RaClF (space group P4/nmm, No. 129) | r²SCAN+rVV10 | m_e* 0.54 mₑ
Fe4NiZnO8 (space group R3m, No. 160) | r²SCAN+U | m_e* 2.60 mₑ